crystal; symmetry; system; theory; remark; result
L12 TiPd₃; -; vanadium atom occupying a Ti lattice site, substituted fraction x = 1/8; rev-vdW-DF2; -; "spin polarization near EF 27.60 %; maximum local spin moment 1.717 μB"
HfCoPdIn; F-43m; Cu substituting for Pd, 1 in 8; TM; doubtful: the average over energy may be far from the value at the Fermi level itself, and can even change the other way; spin polarization near EF -10.91 %
TiNiP; Pnma; (001) facet, slab thickness = 6.9 Å; DFT-r2SCAN; -; "spin polarization near EF 2.48 %; maximum local spin moment 0.935 μB"
ScTi₄In₅; P4/mmm; (110) facet, slab thickness = 8.5 Å; HSE03; doubtful; "spin polarization near EF 0.47 %; maximum local spin moment 1.183 μB"
Co₂NiAl₄; R3m; (112̄0) facet, slab thickness = 4.1 Å; DFT-r2SCAN; doubtful; spin polarization near EF 7.06 %
CrPt₄Cu₃; C2/m; Ni atom occupying a Cu lattice site (Ni_{Cu}) (next to 4 Cr and 8 Pt), substituted fraction x = 1/12; DFT-HSE06; doubtful: the average over energy may be far from the value at the Fermi level itself, and can even change the other way; spin polarization near EF 8.40 %
RuPd2Pt6; Immm; -; DFT-PBEsol; -; spin polarization near EF -0.12 %
TiCrIr₆; P6̄m2; neutral antisite Cr on the Ir sublattice (Cr_{Ir}) (site 1 of 2), 24-atom simulation cell; DFT-r2SCAN; -; "spin polarization near EF 14.09 %; maximum local spin moment 2.509 μB"
TaVPd₆; P4/mmm; Ti atom occupying a vanadium lattice site (Ti_{V}), substituted fraction x = 1/4; DFT-HSE06; doubtful: the average over energy may be far from the value at the Fermi level itself, and can even change the other way; spin polarization near EF 54.29 %
D03 Fe₃Ga; -; Sn atom occupying a Fe lattice site (Sn_{Fe}) (next to 4 Fe and 4 Ga), substituted fraction x = 1/24; DFT-PBEsol; -; "spin polarization near EF -26.88 %; net spin magnetic moment per cell 46.28 μB; maximum local spin moment 2.438 μB"
Hf₄NbC₄; I4/m; vanadium atom occupying a Nb lattice site, substituted fraction x = 1/4; DFT-r2SCAN; -; spin polarization near EF 6.62 %
FePt₂Ni; I4̄m2; (100) facet, slab thickness = 5.6 Å; DFT-PBEsol; doubtful; spin polarization near EF -45.15 %
PtNiF₂; R3̄m; (112̄0) facet, slab thickness = 4.2 Å; DFT-HSE06; doubtful; spin polarization near EF -62.27 %
BaCuCrAs2; I-4m2; (100) surface, 6.1 Å film; WC; doubtful: the cells may differ in a second way, such as a distortion that only some of them made, so their differences needn't come from the stated change; spin polarization near EF 78.54 %
Pt₆Ni₅Si; C2/m; Ag atom occupying a Ni lattice site (Ag_{Ni}) (site 3 of 3), substituted fraction x = 1/15; SCAN+rVV10; -; "spin polarization near EF -41.01 %; maximum local spin moment 1.217 μB"
CrRh₂Sn; I4/mmm; neutral antisite Rh on the Sn sublattice (Rh_{Sn}), 32-atom simulation cell; AM05; -; "spin polarization near EF -6.10 %; net spin magnetic moment per cell 2.21 μB; maximum local spin moment 2.863 μB"